Computed values

formula & space group & case & method & remark & result \\
\hline
diniobium nitride (Nb2N) & P-31m & Sb dissolved, chemical-potential range limited by precipitation of the pure elements or by vacancies forming spontaneously, without other compounds as competing phases & PBEsol on r²SCAN geometries & the same calculation in r2SCAN missed its lab check; this route is in doubt & equilibrium activation energy Q for diffusion via Nb vacancies in the Nb-rich limit, measured from its lowest-energy site 5.83 eV; equilibrium activation energy for diffusion by the Nb vacancy mechanism, relative to its most stable site (N-rich limit) 4.23 eV \\
niobium disilicide (NbSi2) & P6222 & Y dissolved, chemical-potential range limited by precipitation of the pure elements or by vacancies forming spontaneously, without other compounds as competing phases & r²SCAN & this method missed its lab check; this route is in doubt & equilibrium activation energy Q for diffusion via Nb vacancies in the Nb-rich limit, measured from its lowest-energy site 8.43 eV; equilibrium activation energy for diffusion by the Nb vacancy mechanism, relative to its most stable site (Si-rich limit) 6.83 eV \\
NbC & Fm-3m & dissolved Cr, rich limits set by the pure elements or spontaneous vacancies, ignoring other compounds & optB86b-vdW on r²SCAN geometries & the same calculation in r2SCAN missed its lab check; this route is in doubt & equilibrium activation energy Q for diffusion via Nb vacancies in the Nb-rich limit, measured from its lowest-energy site 7.92 eV; equilibrium activation energy for diffusion by the Nb vacancy mechanism, relative to its most stable site (C-rich limit) 7.79 eV \\